Within HSE, Si3C [R-3m] is found to have a cell volume per atom of 14.7 Å³ per atom.